B2 ScAl in Pm-3m was studied in DFT-r2SCAN, where its νH equals 0.257.